unsupported 6-cation-layer Hf0.5Zr0.5O2 (001) slab cleaved from the monoclinic P21/c phase, alternating Hf/Zr layers, coverage of 2 HF per 27 Å² surface cell on each side; PBEsol on r2SCAN+rVV10 geometries (remark: not checked against measurements; sensitive to the arrangement of H); absolute difference in E_vac between the top and bottom surfaces: 0.45 eV
CH3CCH adsorbed on Al-terminated Ni2Al3(10-11); detailed balance with unit sticking on r2SCAN+rVV10//rev-vdW-DF2 (remark: the same calculation in rev-vdW-DF2 missed its lab check on binding energies); log10(k_des/s⁻¹) at 200 °C: -11.7; log10(k_des/s⁻¹) at 300 °C: -6.6; log10(k_des/s⁻¹) at 400 °C: -3.0
cubic Y2O3 (Ia-3), yttrium-site vacancy, 6-coordinate Y site, mean Y–O bond length 2.28 Å, spin-only moments 1 μB (charge -2) and 0 μB (charge -3); r2SCAN meta-GGA (remark: one charge is never the lowest (negative U); such values missed their lab check); emission linewidth at 0 K for electron capture by the -2 charge state: 0.55 eV
amorphous In-Ga oxide (In:Ga = 1:5), In atom (neighbours O at 2.13, 2.13, 2.13, 2.14, 2.25 and 2.35 Å; nearest metal Ga at 3.15 Å; 4.86 Å from the defect) at an O vacancy holding one H (charge 0; as H on metal; the missing O was bonded to 1 In and 2 Ga; nearest metals Ga at 1.7 Å, In at 1.9 Å, Ga at 2.3 Å, Ga at 3.3 Å and In at 3.4 Å); HSE06 on r2SCAN geometries (remark: not checked against measurements; a learned potential made the glass; this method's Ga and In couplings were 30 to 70% too small in two measured radicals; the isotropic part lacks core polarization; this form is never the stable one in HSE06); ¹¹⁵In isotropic hyperfine coupling constant: 95.0 MHz; principal value of A(¹¹⁵In) with the smallest magnitude: 92.0 MHz; A_mid(¹¹⁵In) (hyperfine principal value of intermediate magnitude): 92.0 MHz; ¹¹⁵In hyperfine coupling tensor principal component (largest in magnitude): 101 MHz
amorphous oxide of In and Zn in the atomic ratio 1:3, O atom (bonded to 2 In and 2 Zn; 3.76 Å from the defect) at interstitial H (charge +1; as a hydroxyl; nearest metals Zn at 2.3 Å, Zn at 2.5 Å, Zn at 2.5 Å, Zn at 2.5 Å and In at 2.6 Å); HSE06 on r2SCAN geometries (remark: such values missed their lab check; a learned potential made the glass); NQCC C_Q for ¹⁷O: -1.11 MHz
zinc-blende GaAs (F-43m), Zn on Ga's site next to a vacancy of Ga, net spin 0 μB at charge -2 and 1 μB at charge -3; HISS (remark: the same atoms are lower as another defect; the spin is unsure; the pair isn't bound at some charges); total mass-weighted distortion ΔQ (-2/-3): 10.70 amu^½ Å; maximum atomic displacement between charge states -2 and -3: 0.97 Å
splitting of the Si–O linkage of Si(NH2)2(OH)-OSiH3 (a molecular model of silicon oxynitride) by H3PO4 acting with the H3O⁺ cation in aqueous media, associative reaction path, 1 M etchant as a preformed complex, 3 added explicit waters; ωB97M-V/C-PCM//B3LYP-D4 (remark: this method missed its lab check); Gibbs energy of the eighth transition state relative to the separated reactants (Si-O breaks, 25 °C): -28.2 kJ/mol; G_rel of the product complex (25 °C, reference: infinitely separated reactants): -66.8 kJ mol⁻¹
clean Al(111) surface after addition of 7.3 O/nm², recoil ejection of O from the surface, outermost O atom with 3 O-Al bonds to the surface, 10.56 eV recoil along the outward surface normal, 0.83 nm² cell, 0 K, single trajectory; r2SCAN molecular dynamics; instantaneous Ek of O in the surface-normal direction at 4.87 fs: 9.20 eV; instantaneous Ek of O in the surface-normal direction at 10.37 fs: 6.35 eV; instantaneous Ek of O in the surface-normal direction at 15.98 fs: 4.12 eV; instantaneous Ek of O in the surface-normal direction at 24.37 fs: 2.75 eV; instantaneous Ek of O in the surface-normal direction at 34.43 fs: 1.96 eV; instantaneous Ek of O in the surface-normal direction at 44.12 fs: 1.52 eV
amorphous Ga-Zn oxide (Ga:Zn = 1:1), Ga atom (with a share of the trapped electrons; neighbours O at 1.87, 1.92 and 2.12 Å; nearest metal Ga at 2.59 Å; 4.32 Å from the defect) at interstitial H (charge -1; as a hydroxyl; nearest metals Zn at 2.2 Å, Zn at 2.4 Å, Ga at 2.5 Å, Ga at 3.0 Å and Ga at 3.0 Å); LAK ΔSCF on r2SCAN geometries (remark: not checked against measurements; a learned potential made the glass; metals trap two of the electrons; includes a lasting rearrangement of the glass; without the cell's charged background, about 0.2 eV higher per unit of positive charge); ΔBE(Ga 2p) relative to the Ga mean in the defect-free film: 0.11 eV
C1 Mo1 (P-6m2), platinum substitutional on molybdenum; PBEsol on r2SCAN geometries (remark: not checked against measurements); solution energy of Pt relative to bulk Pt and bulk Mo: 2.73 eV
amorphous oxide of In and Ga in the atomic ratio 2:1, In atom (bonded to 5 O at 2.07 to 2.25 Å), defect-free, melt-quenched sample 4; HSE06 on r2SCAN geometries (remark: such values missed their lab check, which had only other elements; a learned potential made the glass); ¹¹⁵In NMR quadrupolar coupling parameter C_Q: -285 MHz
monoclinic HfO2(001) film on an amorphous SiO2 substrate, Si atom (bonded to 3 O at 1.62 to 1.68 Å and 1 Si at 2.60 Å; 1.4 Å from the defect's centre; 3.2 Å into the amorphous SiO2 from the interface) at an O vacancy (charge 0; 3.4 Å into the amorphous SiO2 from the interface) in a stack; PBEsol ΔSCF on HSE06 geometries (remark: atoms' shifts narrowly missed their lab check; one small model of the interface; the frozen core made Si's shifts 12% too large in test molecules); core-level shift (CLS) of Si 2p from its mean binding energy inside the pristine (defect-free) amorphous SiO2: -0.37 eV; initial-state (IS) core-level shift ΔEIS of Si 2p, with the mean binding energy inside the defect-free amorphous SiO2 taken as zero: 0.35 eV; final-state contribution to the Si 2p core-level shift relative to the mean line inside defect-free amorphous SiO2: -0.72 eV
aqueous cleavage of the Si-O bond of Si(CH3)2-O in the ring Si(CH3)2O(SiH2O) (a cluster model of a low-k organosilicate) by HF with H3O⁺, associative reaction path, 1 M etchant as a preformed complex, 3 added explicit waters; ωB97M-V/C-PCM//B3LYP-D4 (remark: this method missed its lab check); maximum Gibbs energy rise from the reactants or any minimum to a later transition state at 25 °C: 56.5 kJ mol⁻¹; log10 of the pseudo-first-order Eyring rate constant per bond in s⁻¹ at 25 °C and 1 mol/L preassociated etchant: 2.9
m-ZrO2, defect pair of a nitrogen substitutional on oxygen and a titanium substitutional on zirconium, charge -1, on the O site with 4 Zr at 2.15 to 2.27 Å, atom: Ti with 1 N at 1.94 Å and 6 O at 1.96 to 2.39 Å, part of the defect; r2SCAN meta-GGA; ground-state partial charge on titanium from Bader analysis: 2.25 e
SrF2 (bulk) (Fm-3m), etch reaction SrF2(s) + 2 HBr(g) → SrBr2(g) + 2 HF(g); r2SCAN+rVV10; ΔE_rxn per atom removed (overall reaction): 3.82 eV
NaCl-type AlN with 8.33% Sr and 8.33% Hf substitution on the cation sublattice, no applied stress, one SQS realization with cell contents Al40Sr4Hf4N48; r2SCAN+rVV10 (remark: this method missed its lab check); total energy relative to the wurtzite structure: 380.2 meV per formula unit
an adlayer of RuCp on Al/Ru-terminated RuAl(110), 1.01 nm² cell; rev-vdW-DF2; φ (coverage 3.9 nm⁻²): 3.85 eV; average net Bader charge on each adsorbate at 3.9 nm^-2: -0.40 e
bare Cu(100), ordered monolayer of the sulfonic acid C6H6O3S (R-SO3H → RSO3* + ½ H2, R = phenyl), 4.51 molecules per nm², 2 per cell; rev-vdW-DF2 (remark: this kind of calculation missed its lab check; such tilts were far too large); mean polar angle of the tail axes w.r.t. the surface normal: 4.5 degrees
6-atom manganese cluster supported on bare β-Mo2N(001), most favorable adsorption geometry found, cluster unreacted with the surface; r2SCAN+rVV10 (remark: this method missed its lab check; rests on an intact structure that is metastable against reacting with the surface; the slab's magnetism may be an artefact); energy released per atom when isolated adatoms aggregate into the cluster (positive if exothermic): 0.48 eV; energy required to detach a single atom from the cluster onto the bare surface as an isolated adatom: 0.66 eV; mean adsorption energy per atom relative to free atoms (positive = exothermic): 3.33 eV; splitting energy into 4-atom + 2-atom adsorbed clusters: 0.88 eV; splitting energy into 3-atom + 3-atom adsorbed clusters: 1.20 eV
diffusion of the pair of substitutional Sn and a vacancy on Al sites along the Σ3 (112)[1-10] symmetric tilt grain boundary in CsCl-type IrAl; r2SCAN meta-GGA (remark: not checked against measurements); defect formation energy at the boundary minus that of the same defect in bulk IrAl: -0.95 eV
bare β-Si3N4(10-10), etch step ClF3(g) → ClF2 (on 2 N) + F (on 1 Si), with the surface's N-Si and N-Si parted (ClF3 breaking its Cl-F bond), 1.32 nm² cell; RPBE//r2SCAN+rVV10 (remark: not checked against measurements); product energy relative to the separated reactants: -4.57 eV
orthorhombic Hf0.5Zr0.5O2 MIM structure with W(001) electrodes, O atom (bonded to 2 Zr at 2.13 to 2.31 Å and 2 Hf at 2.17 to 2.30 Å; 3.5 Å from the defect's centre; 4.1 Å into the orthorhombic Hf0.5Zr0.5O2 from the electrode's outer plane that the polarization points away from) at interstitial H (1.5 Å into the orthorhombic Hf0.5Zr0.5O2 from the electrode's outer plane that the polarization points away from) in a stack; r2SCAN ΔSCF (remark: atoms' shifts narrowly missed their lab check; one small model of the interface); ΔBE (O 1s, same atom, with defect minus without): 0.02 eV
pristine p(2×2)-reconstructed Si0.5Ge0.5(100) slab with tilted dimers after H adsorption at 1.6 per nm², 1.23 nm² supercell; r2SCAN+rVV10 (remark: from a provisional projection; one random arrangement of the alloy); arithmetic mean of the H-Si ICOHP over added H atoms bonded to 1 Si: -6.08 eV; ⟨ICOBI⟩(H–Si), added H, CN_Si = 1: 0.93
hexagonal GaN, defect pair of a calcium substitutional on gallium and a cadmium substitutional on gallium, charge -1, spin 1/2, about Cs symmetry, nucleus: Ga with 4 N at 1.94 to 1.96 Å, 3.34 Å from the atom with the most spin; HSE06 hybrid DFT; ⁶⁹Ga nuclear quadrupole coupling eQV_zz/h: 4.02 MHz; quadrupolar asymmetry parameter ηQ: 0.43; net spin within the atom's Voronoi cell: -0.002 electrons; p-orbital spin population in the atom's PAW sphere: -0.001 electrons
Hf0.5Zr0.5O2:Ho (Pca2₁, 6.25% cation-site substitution, 1.56% of O sites vacant for charge balance), fully relaxed, one Hf15Zr15Ho2O63 SQS, uniform switching through the tetragonal P4_2/nmc structure; r2SCAN+rVV10 (remark: this method missed its lab check; real films switch at far lower fields); intrinsic switching field from the maximum slope of the energy path, forward: 10.7 MV/cm; intrinsic switching field from the maximum slope of the energy path, backward: 8.4 MV/cm
H grain-boundary diffusion in fcc Ir along the Σ5 (210)[001] symmetric tilt boundary; r2SCAN meta-GGA (remark: this method missed its lab check); energy difference between substitutional H and the most stable state of H there: 0.92 eV; interstitial hydrogen energy relative to the most stable hydrogen state there: 0.00 eV
4H-SiC, defect pair of a gallium substitutional on silicon and a scandium substitutional on silicon, 4H polytype, charge -1, spin 1/2, on the hexagonal site of Si and the quasi-cubic site of Si, about Cs symmetry, nucleus: Sc with 4 C at 2.10 to 2.17 Å, part of the defect, 2.12 Å from the atom with the most spin; PBEsol on HSE06 geometries (remark: not checked against measurements); eQV_zz/h at the ⁴⁵Sc nucleus: 9.53 MHz
amorphous In-Zn oxide (In:Zn = 1:1), O atom (bonded to 3 In and 1 Zn; 3.49 Å from the defect) at an O vacancy with one H 4.6 Å away (charge -1; as H on metal; the missing O was bonded to 3 In and 1 Zn; the metals nearest to the vacant site are In at 1.7 Å, In at 2.3 Å, In at 2.5 Å, In at 2.5 Å and Zn at 3.5 Å); HSE06 on r2SCAN geometries (remark: such values missed their lab check; a learned potential made the glass; it may ionize in a larger cell; metals trap two of the electrons, and in HSE06 such forms are almost never as stable as charge +1); NQCC C_Q for ¹⁷O: -2.70 MHz
Bi grain-boundary diffusion in fcc Rh along the Σ5 (310)[001] symmetric tilt boundary; RPBE (remark: the same calculation in r2SCAN missed its lab check); ΔE for moving the solute from its most stable bulk Rh site to the segregation site (negative = downhill): -1.13 eV
reactant complex of the gas-phase reaction Si(CH3)3(NHSi(CH3)3) + Si(NH2)(OSiH3)3 → Si(CH3)3(NH2) + Si(CH3)3(NHSi(OSiH3)3), singlet; second reactant: a molecular model of an amino group on oxide; surface modeled: silicon oxynitride; ωB97M-V//ωB97X-D3(BJ) (remark: not checked against measurements); H(298 K) − ΣH(free reactants, 298 K): -31.4 kJ mol⁻¹
pristine Ag(111), ordered monolayer of the carboxylic acid C13H10O2 (R-COOH → RCOO* + ½ H2, R = biphenyl-4-yl), 2-molecule cell, 4.63 molecules/nm²; rev-vdW-DF2; average number of bonds formed with the substrate: 3 per molecule; mean bond length between adsorbate O and surface Ag: 2.35 Å
bare Ge(111), with adatoms and rest atoms (2×2), etch step CH3Cl(g) → CH3 (on 1 Ge) + Cl (on 1 Ge) (CH3Cl breaking its C-Cl bond), cell area 1.66 nm²; HSE06-D3(BJ)//r2SCAN+rVV10 (remark: not checked against measurements); activation energy Ea with respect to the adsorbed reactant state: 0.83 eV; barrier height relative to the separated reactants: 0.42 eV; Ea,rev: 2.54 eV; overall barrier height (largest energy of any state relative to any preceding state): 0.83 eV